Calculated properties

According to GGA-PBEsol, a sheet of HfSn2S3Se3 has an ionization energy of 5.9 eV.
At the r2SCAN+SOC level, the Al3 As3 In2 P2(100) surface (C2) (4.5 Å film) shows a computed band gap of 0.2 eV.
According to r2SCAN+rVV10, Cu1 F6 Pt1 (R3̄) has a net magnetic moment μ of 0.1 μB per atom.
At the PET-OMAD-S (machine-learned potential) level, the Cu_Pt⁰ defect in Cu1 P1 Pt1 S2 (Cmc2₁) (30-atom cell, from the pure elements) shows a ΔE_f of 2.1 eV.